GGA-PBEsol predicts that magnesium metagermanate [P4mm] (using the MgTiO3 cell parameters) has an electron band mass of 0.15 m_e.

GGA-PBEsol gives Mg8Pt4Pd2ZnIn [P2/m] a formation enthalpy of -0.6 eV per atom.

bond-order (force field) predicts that Cd3Zn2Te5 [Cm] (+0.8% biaxial strain in the (100) plane) has an average volume per atom of 32 Å³/atom.

HSE gives samarium oxyfluoride [R-3m] a magnetization M of 1.7 μB/atom.

rVV10 gives SbSe2 [C2/m] (-2% biaxial strain in the (001) plane) a calculated lowest direct bandgap of 0.615 eV.

r²SCAN predicts that Hf2Ni3CuGa2 [P3m1] (uniaxial strain ε = +1.5% along [0001]) has an average volume per atom of 14 Å³/atom.

GFN1-xTB (tight binding) gives B2PAs [P3m1] ((0001) in-plane biaxial strain of -1.2%) a calculated band gap Eg of 2.2 eV.

LDA gives Li5HF4 [R-3m] ((0001) in-plane biaxial strain of +3%) an average volume per atom of 8 Å³/atom.

MACE-MPA-0 (machine-learned potential) gives Ni3AgIn2Bi [Cm] a lowest Γ-point phonon frequency excluding acoustic modes (imaginary reported as negative) of 58.93 cm-1.

rVV10 gives C6H3F5O3Se [P-1] (0.5 GPa) a lowest Γ-point phonon frequency excluding acoustic modes (imaginary reported as negative) of 18.07 cm-1.

r2SCAN+rVV10 predicts that InNbP2O8 [C2/m] has an average volume per atom of 15 Å³/atom.

r2SCANh gives BaNiO2 [P3121] (spins up-up-down) a largest local spin magnetic moment μ_spin of 1.616 Bohr magnetons.

BEEF-vdW gives niobium carbide [P-6m2] (uniaxial strain ε = +0.8% along [0001]) a DOS near EF (about ±0.2 eV) of 0.854 states/eV per atom, a ⟨vF⟩ of 3.521 10⁵ m/s, an elastic strain energy of 1.337 meV/atom and a σ_uniaxial (tensile > 0) of 4.862 GPa.

MACE-MPA-0 (machine-learned potential) gives Au3Cu2 [R-3m] an arithmetic mean of the Voigt and Reuss shear moduli of 24.73 GPa, a Young's modulus (Voigt–Reuss–Hill average) of 69.74 GPa, a second-order elastic constant C11 of 186.1 GPa, a second-order elastic constant C12 of 120.3 GPa, a second-order elastic constant C13 of 98.21 GPa and a second-order elastic constant C33 of 165.5 GPa.

r²SCAN gives Mg5FeNi2O8 [P4/mmm] (remark: not the ground state) a formation enthalpy of -2.3 eV per atom.

GGA-PBEsol predicts that LiZrRhSi [F-43m] has a mass per unit volume of 6.588 g/cm^3, an average nearest-neighbour interatomic distance of 2.657 Å, a length of lattice vector a of 6.136 Å and an average distance from the Rh site to its 8 nearest neighbors of 2.657 Å.

GGA-PBEsol gives Pb2SnHgTe4 [Cmmm] an average volume per atom of 31 Å³/atom.

r²SCAN predicts that La2Pt2CuAuZn4 [P-4m2] (uniaxial strain ε = +2.25% along [110]) has a DOS near EF (about ±0.2 eV) of 0.533 states/eV per atom, an elastic strain energy of 0.086 meV/atom and a σ_uniaxial (tensile > 0) of 0.363 GPa.

LDA predicts that tantalum diselenide [R-3m] ((0001) in-plane biaxial strain of +1.6%) has a DOS near EF (about ±0.2 eV) of 0.612 states/eV per atom and a ⟨vF⟩ of 4.450 10⁵ m/s.

GAM predicts that Ti3Pt4 [I4/mmm] has a DOS near EF (about ±0.2 eV) of 1.056 states/eV per atom.

HSE gives BaTi4O9 [Pmmn] a calculated lowest direct bandgap of 4.639 eV.

r²SCAN predicts that SiGe11 [C222] has an electron band mass of 0.12 m_e.

MS2 predicts that InAl5As3Bi3 [P3m1] (remark: doubtful: it includes the strain energy of another functional's geometry) has a formation enthalpy of -0.1 eV per atom.

BEEF-vdW predicts that YPd5Al2 [I4/mmm] (5 GPa) has a DOS near EF (about ±0.2 eV) of 0.288 states/eV per atom.

GGA-PBEsol predicts that La6GeTe3S2 [C2/m] (uniaxial strain ε = +2.4% along [010]) has a DOS near EF (about ±0.4 eV) of 0.488 states/eV per atom, an elastic strain energy of 3.442 meV/atom and a σ_uniaxial (tensile > 0) of 1.531 GPa.

GGA-PBEsol gives germanium disulfide [P3121] a bulk modulus K of 28 GPa. As measured, GeS2 (amorphous) has a bulk modulus of 13.5 GPa.

HSE12 gives FeCo4Ni8 [C2/m] a magnetization M of 1.3 μB/atom.

SevenNet-0 (machine-learned potential) gives Fe2Mo [P63/mmc] an average volume per atom of 12 Å³/atom.

r²SCAN predicts that a two-dimensional (2D) nanosheet of ZrReS4 (using the MoReS4 cell parameters) has an average nearest-neighbour interatomic distance of 2.405 Å, a vertical distance between the top and bottom atoms of 3.312 Å and an average distance from the Zr site to its 6 nearest neighbors of 2.503 Å.

HSE predicts that molybdenum diselenide [C2/m] has a calculated band gap Eg of 0.0 eV. In experiments on MoSe2 (2H, P63/mmc), the band gap is 1.1 eV (indirect, bulk).

PET-OMat-S (machine-learned potential) gives HfTa2AlC3 [R3m] an arithmetic mean of the Voigt and Reuss shear moduli of 88.99 GPa, a Young's modulus (Voigt–Reuss–Hill average) of 232.2 GPa, a second-order elastic constant C11 of 423.8 GPa, a second-order elastic constant C12 of 129.0 GPa, a second-order elastic constant C13 of 106.1 GPa and a second-order elastic constant C33 of 288.1 GPa.

GGA-PBEsol gives YNi2TaO6 [R3] (remark: without LO-TO splitting) a highest-frequency Γ mode without LO–TO splitting of 716 cm-1.